DFT results

Calculations on the reactant complex (RC) of the protolysis Al(CH₃)₃(g) + H₂O₂(g) → Al(CH₃)₂(OOH)(g) + CH₄(g) (singlet) with ωB97X-D3(BJ) yield a Al-C distance (bond that the reaction breaks) of 1.99 Å, a Al-C Mayer bond order (bond that the reaction breaks) of 0.97, a H-O distance (bond that the reaction breaks) of 0.98 Å, a H-O Mayer bond order (bond that the reaction breaks) of 0.93, a Al-O distance (bond that the reaction forms) of 2.07 Å and a Al-O Mayer bond order (bond that the reaction forms) of 0.43.
Calculations on polar orthorhombic (Pca21) Hf0.5Zr0.5O2 with Gd on 12.5% of the cation sites and compensating vacancies on 3.12% of the O sites ((001) film at +2% biaxial strain, one quasi-random Hf14Zr14Gd4O62 cell, single domain, axis 1 the long one and 3 along the polarization as counted from fluorite) with r²SCAN+rVV10 (remark: not checked against measurements) yield a piezoelectric constant e33 of -1.71 C/m², a piezoelectric constant e31 of -2.14 C/m², a piezoelectric constant e32 of -1.64 C/m², a piezoelectric constant e15 of -0.28 C/m² and a piezoelectric constant e24 of 0.46 C/m².
With transition-state theory with Eckart tunneling on ωB97M-V//ωB97X-D3(BJ), we obtain for the reaction of SiHCl₃ with (CH₃)₂NNH₂ to form SiHCl₂NHN(CH₃)₂ and HCl in the gas phase (remark: this method missed its lab check on rates) a log10 of the reaction probability per collision (100 °C, high-pressure limit) of -12.7, a log10 of the reaction probability per collision (200 °C, high-pressure limit) of -11.4, a log10 of the reaction probability per collision (300 °C, high-pressure limit) of -10.4 and a log10 of the reaction probability per collision (400 °C, high-pressure limit) of -9.8.
With ωB97M-V//ωB97X-D3(BJ), we obtain for the product complex of the gas-phase protolysis Pt(CH3)2(cod) + HCOOH → Pt(HCOO)(CH3)(cod) + CH4 (singlet; cod: 1,5-cyclooctadiene) (remark: not checked against measurements) an enthalpy at 298 K relative to the separated reactants of -75.6 kJ/mol.
With LAK on r²SCAN geometries, we obtain for a Zn atom (bonded to 5 O; 3.59 Å from the defect) at an O vacancy holding one H (charge +1; as H on metal; the missing O was bonded to 3 In; nearest metals In at 2.1 Å, In at 2.2 Å, In at 2.4 Å, In at 3.1 Å and In at 3.2 Å) in amorphous multicomponent oxide with In, Ga and Zn cations in a mole ratio of 4:2:3 (remark: such values missed their lab check; a learned potential made the glass) a quadrupole coupling C_Q of ⁶⁷Zn of 8.5 MHz.
Calculations on a Sn substitutional on Y in cubic yttrium(III) oxide (on the 8a site with 6 O neighbours at a mean 2.28 Å) with r²SCAN with HSE06 band edges (remark: this method missed its lab check) yield a highest stable charge of 1 e.
Calculations on the reaction Cl* + H* → HCl(g) (recombinative desorption) at two neighbouring rebonded atoms at a step's foot (Ge-Cl and Ge-H) on otherwise hydrogen-terminated Si(001) 2x1 surface with rebonded SB-type steps (4.73 nm² cell) with RPBE//r²SCAN+rVV10 (remark: not checked against measurements) yield a reaction energy (to the separated products) of 1.91 eV.
Calculations on the gas-phase abstraction In(CH3)3 + H → In(CH2)(CH3)2 + H2 with CCSD(T)//ωB97X-D3(BJ) yield a reaction enthalpy at 298 K of -17.5 kJ/mol.
With r²SCAN+rVV10, we obtain for the reaction Zn(HCOO)* + F* + HCOOH(g) → Zn(HCOO)2* + HF(g) at a top Zn atom (originally bonded to 4 F and 1 O) on fluorinated wz-ZnO(10-10), 11.9 F nm⁻² (1.34 nm² cell) (remark: not checked against measurements; the surface is metastable, as it has a lower form) a reaction energy of the ligand's uptake of -0.63 eV.
Calculations on aqueous-phase OH⁻ attack cleaving the Si–O linkage of a Si(OH)₃-OB(OH)₂ cluster representing borosilicate glass (3 further explicit waters, etchant at 1 mol/L, associative path) with PBE0-D3(BJ)/SMD//B3LYP-D4 (remark: this method missed its lab check) yield a Gibbs energy of the reactant complex relative to the separated reactants (25 °C) of -31.3 kJ/mol, a Gibbs energy of the first transition state relative to the separated reactants (Si-O forms and H transfer, 25 °C) of 28.7 kJ/mol, a Gibbs energy of the intermediate relative to the separated reactants (adduct, 25 °C) of 3.4 kJ/mol, a Gibbs energy of the second transition state relative to the separated reactants (Si-O breaks, 25 °C) of 20.7 kJ/mol and a Gibbs energy of the product complex relative to the separated reactants (25 °C) of -31.9 kJ/mol.
Calculations on the gas-phase dissociative ionization e⁻ + Si(OH)(OEt)2 → Si(OH)(OEt) + OEt⁺ (rearranged) + 2 e⁻ with ωB97M-V//ωB97X-D3(BJ) (remark: not checked against measurements) yield a thermochemical threshold energy at 0 K of 8.86 eV.
Calculations on a freestanding 1.9-nm-thick (111)-oriented thin film of elemental silver (Ag) (Fm-3m, cubic) (8 atomic layers, 300 K, current along [1-21]) with RPBE on rescaled r²SCAN geometries (remark: not checked against measurements) yield a ballistic conductance per width (Fermi level shifted by -0.2 eV) of 19.9 G₀/nm, a ballistic conductance per width (Fermi level shifted by -0.1 eV) of 20.2 G₀/nm, a ballistic conductance per width (Fermi level shifted by +0.1 eV) of 20.6 G₀/nm and a ballistic conductance per width (Fermi level shifted by +0.2 eV) of 20.7 G₀/nm.
Calculations on wurtzite ZnO with Ca on 8.33% of the cation sites ((0001) film at +3% biaxial strain, one quasi-random Zn44Ca4O48 cell) with r²SCAN+rVV10 (remark: this method missed its lab check) yield an optical permittivity perpendicular to c of 4.27 and an optical permittivity along c of 4.24.
Calculations on gaseous Sn(tBu)(NMe2)3 (name: (tert-butyl)tris(dimethylamido)tin) with ωB97M-V//ωB97X-D3(BJ) yield a root-mean-square radius of the extra electron's orbital in the relaxed anion of 2.3 Å.
Calculations on the dissociation of an isolated RuBr₂(CO)₂ molecule into RuBr(CO)₂ and Br⁻ upon capture of a free electron with ωB97M-V//ωB97X-D3(BJ) (remark: not checked against measurements) yield a thermochemical threshold energy at 0 K of -0.91 eV.
Calculations on the gas-phase dissociative electron attachment e⁻ + CrOBr3 → CrOBr2⁻ + Br with r²SCAN-D4//ωB97X-D3(BJ) (remark: not checked against measurements) yield a thermochemical threshold energy at 0 K of -0.48 eV.
Calculations on an N atom (bonded to 2 H and C, and to Ru of the surface) of intact adsorbed BuNH2 on bare Ru(0001) surface (coverage 0.99 per nm²) with r²SCAN ΔSCF on r²SCAN+rVV10 geometries (remark: not checked against measurements) yield a core-level N 1s binding-energy shift (relative to N bonded to 2 H and C in gaseous BuNH2, after adding the adsorbate-free surface's work function) of 0.02 eV, an initial-state part of the N 1s shift (relative to N bonded to 2 H and C in gaseous BuNH2, after adding the adsorbate-free surface's work function) of 3.15 eV and a final-state (screening) part of the N 1s shift (relative to N bonded to 2 H and C in gaseous BuNH2, after adding the adsorbate-free surface's work function) of -3.13 eV.
Calculations on an O atom (bonded to 3 In and 1 Zn; 3.28 Å from the defect) at an O vacancy (charge +2; the missing O was bonded to 2 In and 1 Ga; nearest metals In at 2.4 Å, Ga at 2.5 Å, In at 2.6 Å, Ga at 3.2 Å and In at 3.4 Å) in underdense amorphous InGaZnO₄ of density 5.24 g/cm³ with LAK on r²SCAN geometries (remark: such values missed their lab check; a learned potential made the glass) yield a quadrupole coupling C_Q of ¹⁷O of 2.65 MHz.
Calculations on isolated Y atom on substrate-free single-layer h-BN with a 21.8° misorientation tilt boundary of pentagons and heptagons having homonuclear B-B bonds with HSE06+rVV10 on r²SCAN+rVV10 geometries (remark: the same calculation in r2SCAN+rVV10 missed its lab check) yield a binding energy (at its deepest site, against the free atom, positive if bound) of 1.95 eV, an energy relative to the free atom (at the transition state for passing through) of 2.82 eV, an energy relative to an adatom on the pristine sheet (at its deepest site) of -1.42 eV and an energy relative to an adatom on the pristine sheet (at the transition state for passing through) of 3.35 eV.
Calculations on RuO4 adsorbed on a full inhibitor layer of butylphosphonic acid (bound by BuPO3H2 → PC4H10O3* + ½ H2; 5.6 per nm²), less one molecule per cell, on clean TiN(100) (1.78 nm² cell) with rev-vdW-DF2//r²SCAN+rVV10 (remark: not checked against measurements; its electronic state is in doubt; the adsorbed precursor is ionized, so this holds only at about one per cell) yield a molecular adsorption energy (negative if bound) of -1.06 eV.
With ωB97M-V//ωB97X-D3(BJ), we obtain for the gas-phase dissociation SiMe(OEt) → Si(OEt) + CH3 (remark: not checked against measurements) a bond dissociation energy at 0 K of 3.22 eV.
With scalar-relativistic Hartree-Fock, we obtain for the chromium–lutetium neutral-atom pair in isolation (lowest electronic state found, relative to the separate atoms) (remark: not checked against measurements) an interaction energy (0.3 Å apart) of 9453.6 eV, an interaction energy (0.35 Å apart) of 6281.0 eV, an interaction energy (0.4 Å apart) of 4256.5 eV, an interaction energy (0.45 Å apart) of 2947.1 eV, an interaction energy (0.5 Å apart) of 2095.2 eV and an interaction energy (0.6 Å apart) of 1130.3 eV.
Calculations on a single oxygen vacancy near the interface between (100)-oriented orthorhombic Hf₀.₅Zr₀.₅O₂ and the amorphous SiO₂ beneath it (3.0 Å into the orthorhombic Hf0.5Zr0.5O2 from interface 2, at a site bonded to 2 Hf + 1 Zr) with r²SCAN (remark: one site in one model; the same calculation in HSE06 missed its lab check) yield a transition level above valence band of orthorhombic Hf0.5Zr0.5O2 (+2/+1) of 3.42 eV.
Calculations on CH₃C(O)CHC(CH₂)O* → CH₂C(O)CHC(CH₂)O* + H* on Ni(111) with optB88-vdW//rev-vdW-DF2 (remark: the same calculation in rev-vdW-DF2 missed its lab check) yield an activation barrier from the adsorbed reactant of 0.66 eV.